Q: What does r2SCAN on HSE06 geometries give for a vacancy of Ga in zinc-blende GaAs (space group F-43m) (charge -1, spin 1, about C3v symmetry, nucleus: As with 3 Ga at 2.43 Å, 3.63 Å from the atom with the most spin) (remark: probably depends on the cell's size; rough, as it's sensitive to the k-mesh; the isotropic part lacks core polarization; in a test radical the isotropic part was over 25% off the all-electron value)?
A: The isotropic ⁷⁵As hyperfine coupling a is 3.15 MHz and the axial ⁷⁵As hyperfine coupling b (A∥ = a + 2b) is -1.72 MHz.